First-principles data

ordered Sc0.5In0.5N in Pmmm, no. 47
functional: hybrid DFT (HSE06)
computed widest DOS gap near the Fermi level EF: 2.294 eV
computed E_gap (HOMO-LUMO): 2.294 eV

RuFeP4 in P2/m
functional: DFT (r2SCAN)
computed widest DOS gap near the Fermi level EF: 0.483 eV
computed E_gap (HOMO-LUMO): 0.483 eV